DFT results

A surface Si atom (bonded to H and 2 Si, and to C of the adsorbate; 1.4 Å below the adsorbate-free surface's top heavy atom) beside reacted CO (inserted into a surface Si-Si bond) on (2×1)-reconstructed Si(100) surface with one Si–OH and one Si–H per dimer, all Si–OH on the same side of the row (coverage 0.85 per nm²) was studied in HSE06 ΔSCF on r2SCAN+rVV10 geometries (remark: other products may be lower), where its Si 2p3/2 core-electron binding energy (CEBE) from the adsorbate-free substrate's vacuum level on a scale anchored to one measured line equals 104.03 eV and its binding energy offset of the silicon 2p3/2 photoemission peak from the substrate's own peak equals 0.35 eV.